clean Cu(100), ordered monolayer of the thiol C12H10S (R-SH → RS* + ½ H2, R = biphenyl-4-yl), 3.94 molecules/nm², 2 per cell; rev-vdW-DF2 (remark: this kind of calculation missed its lab check; without the metal adatoms that real thiolates bind; such changes were mostly too negative); change in work function on coating: -1.33 eV
clean W(110), ordered monolayer of the phosphonic acid C12H11O3P (R-PO(OH)2 → RPO3H* + ½ H2, R = biphenyl-4-yl), 3.54 molecules/nm², 1 per cell; optB88-vdW on rev-vdW-DF2 geometries (remark: this kind of calculation missed its lab check; such changes were mostly too negative; noisy by about 0.05 eV); change in work function on coating: -2.14 eV
bare α-Al2O3(0001), ordered monolayer of the phosphonic acid C8H19O3P (R-PO(OH)2 → RPO3H* + H*, R = octyl, H* on a surface anion), 3.41 molecules per nm², 2 per cell; BEEF-vdW on rev-vdW-DF2 geometries (remark: this kind of calculation missed its lab check; such changes were mostly too negative; protons moved, so the layer isn't quite the equation's product; includes a rearrangement of the surface); change in work function on coating (the step in the vacuum level, with no band bending): 0.41 eV
pristine (-111) facet of monoclinic-phase HfO<sub>2</sub>, ordered monolayer of the thiol C11H25NS (R-SH → RS* + H*, R = 11-aminoundecyl, H* on a surface anion), 2.29 molecules/nm², 1 per cell; BEEF-vdW on rev-vdW-DF2 geometries (remark: this kind of calculation missed its lab check; such changes were mostly too negative); change in work function on coating (the step in the vacuum level, with no band bending): -1.42 eV
anatase-type TiO<sub>2</sub> with a clean exposed (101) plane, ordered monolayer of the thiol C2H6S (R-SH → RS* + H*, R = ethyl, H* on a surface anion), 2.58 molecules/nm², 1 per cell; rev-vdW-DF2 (remark: this kind of calculation missed its lab check; such changes were mostly too negative; protons moved, so the layer isn't quite the equation's product); change in work function on coating (the step in the vacuum level, with no band bending): -1.32 eV
bare Mo(110), ordered monolayer of the carboxylic acid C7H6O2 (R-COOH → RCOO* + ½ H2, R = phenyl), 4.77 molecules per nm², 2 per cell; optB88-vdW on rev-vdW-DF2 geometries (remark: this kind of calculation missed its lab check; such changes were mostly too negative; noisy by about 0.05 eV; a carboxylate has bent over, and binds through its carbon too); change in work function on coating: -1.34 eV